Computed values

Compound	Space group	Theory	Result
CrFe₂Zn	Cmm2, orthorhombic	r2SCAN meta-GGA	Im ε_inter at ħω = 0.5 eV 75; Im ε_inter at ħω = 0.75 eV 66; Im ε_inter at ħω = 1 eV 47; Im ε_inter at ħω = 1.25 eV 39; Im ε_inter at ħω = 1.5 eV 33; Im ε_inter at ħω = 2 eV 26
Ag₃GaY₄	R3̄m, rhombohedral	r2SCAN meta-GGA	yttrium 4d occupation number per atom 2.1; band center ε_4d − E_F of occupied Y states -2.01 eV; silver 4d occupation number per atom 9.7; band center ε_4d − E_F of occupied Ag states -5.25 eV; gallium 4s occupation number per atom 1.2; band center ε_4s − E_F of occupied Ga states -6.34 eV
ZrRuPdGa	I-4m2	r2SCAN meta-GGA	Ru quadrupolar coupling constant C_Q (absolute value) 25.0 MHz; highest zero-field quadrupole resonance frequency of the Ru nuclei 7.51 MHz; main component V_zz of the EFG tensor at Pd 3.08 ×10²¹ V/m²; electric field gradient asymmetry η at the palladium nucleus 0.00; Pd quadrupolar coupling constant C_Q (absolute value) 49.1 MHz; highest zero-field quadrupole resonance frequency of the Pd nuclei 14.7 MHz
CoHf₆Ir₅	P2/m, monoclinic	r2SCAN meta-GGA	average Hf Bader charge 1.69 e; average Co Bader charge -0.69 e; average Ir Bader charge -1.90 e